First-principles data

At the HSEsol level, tetragonal Ag₄Ba₃La (P4/mmm) shows a density of states N(E) averaged over approximately E_F ± 0.4 eV of 0.743 states/eV per atom.

At the r2SCAN+rVV10 level, cubic CrIr₇ (Fm3̄m) shows a density of states N(E) averaged over approximately E_F ± 0.4 eV of 0.783 states/eV per atom, a spin polarisation in the vicinity of the Fermi level of 16.01 % and a maximum local spin moment of 2.698 Bohr magnetons.

According to GGA-PBEsol, a neutral Ga self-interstitial in monoclinic As₃Ga₅N₂ (C2) (30-atom supercell) has a density of states N(E) averaged over approximately E_F ± 0.4 eV of 0.109 states/eV per atom.

At the GGA-PBEsol level, hexagonal Cu₇PdSr₈ (P6̄m2) (dopants on mutually distant sites) shows a density of states N(E) averaged over approximately E_F ± 0.4 eV of 0.596 states/eV per atom.

At the GGA-PBEsol level, a substitutional Nb impurity at the Os site in rhombohedral F₆OsZn (R3̄) (1-in-4 replacement) shows a density of states N(E) averaged over approximately E_F ± 0.4 eV of 0.551 states/eV per atom, a spin polarisation in the vicinity of the Fermi level of -72.58 %, a total spin magnetic moment of the cell of 5 Bohr magnetons and a maximum local spin moment of 1.010 Bohr magnetons.

At the TM level, a neutral Zr vacancy in ZrNbZn6 (P4/mmm) (32-atom cell) shows a density of states N(E) averaged over approximately E_F ± 0.4 eV of 0.585 states/eV per atom.

At the rev-vdW-DF2 level, ZrTi3Se8 (P-3m1) shows a density of states N(E) averaged over approximately E_F ± 0.4 eV of 0.322 states/eV per atom and an E_mix (ref. TiSe₂ and ZrSe₂, both P3̄m1) of 14.65 meV atom⁻¹.

According to GGA-PBEsol, a neutral S interstitial in Cu2Cr3SbS8 (R-3m) (28-atom cell) has a density of states N(E) averaged over approximately E_F ± 0.4 eV of 0.295 states/eV per atom, a spin polarisation in the vicinity of the Fermi level of 45.50 %, a total spin magnetic moment of the cell of 15.61 Bohr magnetons and a maximum local spin moment of 2.577 Bohr magnetons.

According to GGA-PBEsol, a neutral Au-on-Cr antisite in AuInCr4S8 (F-43m) (28-atom cell) (remark: doubtful: the moment doesn't fit the electron count, so bands are partly filled on this k-mesh) has a density of states N(E) averaged over approximately E_F ± 0.4 eV of 0.243 states/eV per atom, a spin polarisation in the vicinity of the Fermi level of 20.83 %, a total spin magnetic moment of the cell of 19.12 Bohr magnetons and a maximum local spin moment of 2.724 Bohr magnetons.

According to MS0, Ta substituting for Nb (14-fold site) in Ti2Nb5Mo (I4/mmm) (1 in 20) has a density of states N(E) averaged over approximately E_F ± 0.4 eV of 1.421 states/eV per atom.

According to r²SCAN, cubic Ge₂Ni (Fm3̄m) has a density of states N(E) averaged over approximately E_F ± 0.4 eV of 0.354 states/eV per atom.

At the r2SCAN+SOC level, a substitutional Cu impurity at the Ag site in orthorhombic AgAu₂Pd₅ (Pbam) (1-in-4 replacement) shows a density of states N(E) averaged over approximately E_F ± 0.4 eV of 1.008 states/eV per atom.

According to GGA-PBEsol, tetragonal Al₄Co₃Mn (P4/mmm) has a density of states N(E) averaged over approximately E_F ± 0.4 eV of 0.525 states/eV per atom, a spin polarisation in the vicinity of the Fermi level of -17.40 % and a maximum local spin moment of 1.933 Bohr magnetons.

At the HISS level, rhombohedral Ag₃BaTe₃ (R3̄) shows a density of states N(E) averaged over approximately E_F ± 0.4 eV of 0.506 states/eV per atom.

According to GGA-PBEsol, a neutral In vacancy (next to 6 In and 6 Sn) in trigonal In₇Sn₂ (P3̄1m) (27-atom supercell) has a density of states N(E) averaged over approximately E_F ± 0.4 eV of 0.488 states/eV per atom.

According to GGA-PBEsol, a neutral C vacancy in Zr3VC2 (P63/mmc) (36-atom cell) (remark: not the ground state; doubtful: the cells may differ in a second way, such as a distortion that only some of them made, so their differences needn't come from the stated change) has a density of states N(E) averaged over approximately E_F ± 0.4 eV of 0.731 states/eV per atom, a spin polarisation in the vicinity of the Fermi level of 5.77 %, a total spin magnetic moment of the cell of 4.329 Bohr magnetons and a maximum local spin moment of 1.051 Bohr magnetons.